Calculated properties

VCoP in Pnma | r²SCAN | longitudinal sound speed: 7.70 km/s | transverse sound speed: 4.59 km/s | mean sound speed: 5.08 km/s | Debye temperature: 672 K | minimum lattice thermal conductivity: 1.9 W/(m K)
cubic Ca₅Pd₆Si₆ in Im-3m | r²SCAN | reflectance (450 nm): 46 % | reflectance (550 nm): 43 % | reflectance (633 nm): 34 % | reflectance (650 nm): 33 %
monoclinic Ba₄Au₃ in C2/m | r²SCAN | plasma frequency: 2.33 eV | rms Fermi velocity: 3.68 ×10⁵ m/s | resistivity times mean free path: 35.1 ×10⁻¹⁶ Ω m² | lowest plasma frequency: 1.91 eV | highest plasma frequency: 2.65 eV | resistivity times mean free path along best axis: 28.3 ×10⁻¹⁶ Ω m²
C18H10F4N2O5Zn in P-1 | r2SCAN+rVV10 | electrons per atom (filled shells, C 2p): 2.6 | band centre from the valence band top (filled shells, C 2p): -5.27 eV | electrons per atom (filled shells, O 2p): 4.8 | band centre from the valence band top (filled shells, O 2p): -3.23 eV | electrons per atom (filled shells, F 2p): 5.3 | band centre from the valence band top (filled shells, F 2p): -6.05 eV
cubic CoInSb in F-43m | r²SCAN | states at the Fermi level per eV per atom of its element (Co 3d): 1.04 | states at the Fermi level per eV per atom of its element (In 5s): 0.039 | states at the Fermi level per eV per atom of its element (In 5p): 0.24 | states at the Fermi level per eV per atom of its element (Sb 5s): 0.046 | states at the Fermi level per eV per atom of its element (Sb 5p): 0.29
γ-lead tetragermanate | HSE | calculated least direct gap: 5.41 eV | calculated band gap with spin-orbit coupling: 4.91 eV | calculated least direct gap with spin-orbit coupling: 5.04 eV
Ba2Ca3Pt4 in P21/c | r²SCAN | mean Bader charge (Ba): 1.20 e | mean Bader charge (Ca): 1.35 e | mean Bader charge (Pt): -1.62 e
hexagonal Ta₄AlC₂P in P-6m2 | r²SCAN | field gradient Vzz (P): -0.34 ×10²¹ V/m² | field gradient's asymmetry (P): 0.00
monoclinic Ca₂GeSi₂ in C2/m | r²SCAN | formation energy: -0.5 eV/atom
hexagonal bismuth trifluoride (BiF₃) in P6₃/mmc | r²SCAN | electron density of states mass: 9.0 m_e | effective density of conduction states at 300 K: 6.7e+20 per cm³ | distance to the next conduction band: 0.00 eV | hole mass: 1.7 m_e | hole density of states mass: 19 m_e | effective density of valence states at 300 K: 2e+21 per cm³
hexagonal Ba(ClO₄)₂·3H₂O in P6₃/m | r²SCAN | field gradient Vzz (Ba): -10.7 ×10²¹ V/m² | field gradient's asymmetry (Ba): 0.00 | quadrupole coupling size (Ba): 61.0 MHz | highest NQR line (Ba): 30.5 MHz | field gradient Vzz (Cl): 0.019 ×10²¹ V/m² | field gradient's asymmetry (Cl): 0.00
K3MnSc2S6 in C2/m | HSE | calculated band gap: 1.4 eV